First-principles data

Calculations on Hf0.5Zr0.5O2:Ba,Ta (3.12 and 6.25 cat%, respectively) in the monoclinic P21/c phase (fully relaxed, single Zr15Hf14Ta2BaO64 SQS) with r²SCAN (remark: not checked against measurements) yield a ΔE vs. Pca2_1 of -46.9 meV per formula unit.
With r²SCAN+rVV10, we obtain for the band of the bend of CH bonded to two C and Rh (the 5th highest in wavenumber of 6 such; 2 modes per cell) at the reacting site before the step C5H5* + H* → CpH (earlier: CpH dissociates at a bond to H) on pristine Rh(111) slab (supercell cross-section 1.0 nm²) (remark: such values missed their lab check in r2SCAN+rVV10) a harmonic wavenumber of the lowest mode in the band of 897 cm-1 and a harmonic frequency ω of the band's highest-frequency mode of 901 cm-1.
With PBE0-D4//rev-vdW-DF2, we obtain for solid Dy(C10H10F7O2)3(bipy) (C10H10F7O2 has SMILES CC(C)(C)C(=O)C=C([O-])C(F)(F)C(F)(F)C(F)(F)F) (crystalline molecular solid, P21/c symmetry, primitive-cell Z = 4) (remark: the same calculation in rev-vdW-DF2 missed its lab check on differences between like compounds) an energy of sublimation in the static-lattice approximation of 159.9 kJ/mol, an enthalpy of sublimation at 298 K, estimated as the static sublimation energy minus 2RT of 155.0 kJ/mol and a D4 dispersion contribution to the static sublimation energy of 177.7 kJ/mol.
With r²SCAN+rVV10 + harmonic transition-state theory on rescaled r²SCAN geometries and vibrations, we obtain for interstitial chlorine diffusion in HfN [Fm-3m] (Cl on the N sublattice in equilibrium, displaced N ejected, ambient 1 bar HCl plus 1 bar H2, dilute-limit, compound formation neglected) (remark: not checked against measurements; the small cell strains the interstitial, raising its energy; the small cell strains the saddle, raising its energy) a log₁₀ of the permeability Φ (atoms m⁻¹ s⁻¹) at 100 °C of -122.7, a log₁₀ of the permeability Φ (atoms m⁻¹ s⁻¹) at 400 °C of -60.5 and a log₁₀ of the permeability Φ (atoms m⁻¹ s⁻¹) at 800 °C of -31.5.
Calculations on the Y_Al–Y_Al complex in 2H-AlN (charge -1, spin 1/2, about Cs symmetry, nucleus: Al with 4 N at 1.82 to 1.91 Å, 3.13 Å from the atom with the most spin, mean of 2 alike) with DD-PBE0 on HSE06 geometries (remark: the isotropic part lacks core polarization) yield a ²⁷Al Fermi contact coupling A_iso of 22.1 MHz and an axial part b of the aluminum-27 hyperfine interaction (A∥ = A_iso + 2b) of 0.92 MHz.
With ωB97M-V/SMD//B3LYP-D4 with 12 explicit outer waters, we obtain for [Zr(OH)4(H2O)2](aq) + C7H6O2(aq) = [Zr(C7H5O2)(OH)3(H2O)2](aq) + H2O (ligand, in any protonation state: benzoate) (remark: not checked against measurements, and ωB97M-V/SMD's mean absolute error on binding constants is 2.5 log units) a common logarithm of the reaction equilibrium constant at 25 °C of 3.6 and a standard Gibbs free energy of reaction at 25 °C of -20.3 kJ/mol.
Calculations on the loss of one H atom from adsorbed (CH3)3CNH2 to the Ru(0001) surface, leaving CH3C(CH2)(CH3)NH2* and H*, at a CO precoverage of 7.9 per nm² (cell cross-section 1.02 nm^2) with harmonic transition-state theory on optB88-vdW//rev-vdW-DF2 (remark: the same calculation in rev-vdW-DF2 missed its lab check on clean surfaces' barriers; may be too fast, as any rise to the separated fragments isn't counted) yield a log10 of the rate constant of the forward reaction in s⁻¹ at 200 °C of 5.6, a log10 of the rate constant of the forward reaction in s⁻¹ at 300 °C of 6.8 and a log10 of the rate constant of the forward reaction in s⁻¹ at 400 °C of 7.7.
With PBEsol ΔSCF on r²SCAN geometries, we obtain for the Al_Zr–Ti_Hf complex in ZrHfO4 [Pc] (polar orthorhombic phase, Hf and Zr in alternate (001) planes, charge -1, atom: Ti with 7 O at 1.89 to 2.62 Å, part of the defect) (remark: such values missed their lab check, which had only other elements) a Ti 2p XPS chemical shift vs. Ti on the Hf site (q = 0) of -0.37 eV.
With PBEsol ΔSCF on r²SCAN+rVV10 geometries, we obtain for a surface O atom (bonded to 2 Hf; 0.2 Å below the adsorbate-free surface's top heavy atom) beside reacted SiCl4 (split into Cl3Si (on Hf and O) and Cl (on Hf)) on pristine monoclinic HfO2(001) (at a coverage of 0.95/nm²) (remark: its lab check passed, but had no case like this; the surface is metastable, as it has a lower form; includes a rearrangement of the slab; other products may be lower) a binding energy Eb of the oxygen 1s level with respect to the vacuum level of the surface without adsorbates (calibrated to one measured line) of 535.18 eV and an O 1s core-level shift with respect to the substrate line of -1.00 eV.
With PBEsol, we obtain for AlN, layered hexagonal, buckling suppressed by constraint, cation-site dopants Mg (16.7%) and Ti (16.7%) (film constrained in plane to the (0001) net of the wurtzite phase, equibiaxial strain -3%, alloy modeled by one Al32Mg8Ti8N48 SQS) (remark: not checked against measurements) a lattice parameter a of 3.097 Å and a lattice parameter c of 4.555 Å.
With r²SCAN, we obtain for O interstitial near the amorphous HfO2/amorphous In2O3 interface (d = 5.0 Å from interface 2 (a-In2O3 side), In_2O_1 neighbour shell at q = +2, In_3 at q = -2, EF = EV of a-In2O3, O2 molecule reservoir) (remark: one site in one model; includes a wider rearrangement of the stack; not converged with the cell's size; not checked against measurements) a defect formation energy in charge state -1 of 2.05 eV and a defect formation energy in charge state -2 of 2.98 eV.
Calculations on a shorted metal-ferroelectric-metal structure of Pca2_1 Hf0.5Zr0.5O2(001) with Ti-terminated TiN(111) as top and bottom electrodes (8 cation planes thick, ordered alloy, rock-salt TiN strained to fit the film, abrupt single-domain model, polarization counted from cubic fluorite, with 1/2 O removed and 1/2 F added for each outermost cation at its top interface, polarized toward the top interface) with r²SCAN+rVV10 (remark: the same calculation in HSE06 missed its lab check) yield a φBn at the interface where P points from the electrode into the film of 0.92 eV, an electron barrier height for polarization directed toward the interface of 0.77 eV, a hole SBH at the interface on the tail side of the polarization vector of 3.69 eV and a hole injection barrier at the electrode to which the polarization points of 3.84 eV.
With PBEsol ΔSCF on r²SCAN+rVV10 geometries, we obtain for a B atom (in B2H5; bonded to 4 H and B) of the adsorbed product of the step B2H6 → H* + B2H5* (B2H6 dissociates at its B-H bond) on pristine molybdenum (110) substrate (at a coverage of 0.89/nm²) (remark: not checked against measurements; the product may have lower forms) a work-function-corrected B 1s BE shift (adsorbate-free surface Φ added) relative to B bonded to 4 H and B in gas-phase B2H6 of -3.55 eV.
With HSE06, we obtain for the Tc_In defect in cubic In2O3 (charge +3, spin 1/2, on the In site with 6 O at a mean 2.19 Å, about C2 symmetry, nucleus: O with 4 In at 2.12 to 2.24 Å, 4.2 Å from the atom with the most spin, mean of 2 alike) a ¹⁷O hyperfine coupling (Axx + Ayy + Azz)/3 of -3.23 MHz, an anisotropic ¹⁷O hyperfine coupling constant b (A∥ = a + 2b) of -1.36 MHz, an e²qQ/h for ¹⁷O of -1.28 MHz, a η_EFG of 0.46, a ∫(ρ↑ − ρ↓) dV over the atom's Voronoi cell of 0.007 electrons and a local p-channel spin population (PAW-sphere projection) of 0.006 electrons.
Calculations on oxygen-vacancy–sulfur complex near the interface of an amorphous La2O3 film on amorphous SiO2 (d_int = 0.5 Å (in a-La2O3, from interface #1)) with HSE06 (remark: one site in one model; a nearby site is lower; a lower state of another sort isn't counted; a lower structure may be missing; includes a wider rearrangement of the stack; not checked against measurements) yield a binding energy of S relative to a free S atom (positive if bound), charge state +2 before and after binding of 5.17 eV and an energy gain on capture of a free S atom (positive if bound), Fermi level at the a-La2O3 valence band maximum of 5.17 eV.
Calculations on an O atom (bonded to 1 In and 2 Ga; 3.09 Å from the defect) at an O vacancy with one H 2.9 Å away (charge -1; as H on metal; the missing O was bonded to 4 Ga; the metals nearest to the vacant site are Ga at 1.4 Å, Ga at 1.5 Å, Ga at 2.4 Å, Ga at 3.5 Å and Ga at 3.8 Å) in amorphous In-Ga oxide (In:Ga = 1:5) with LAK on r²SCAN geometries (remark: such values missed their lab check; a learned potential made the glass; metals trap two of the electrons, and in HSE06 such forms are almost never as stable as charge +1) yield an oxygen-17 quadrupolar coupling C_Q of 6.00 MHz.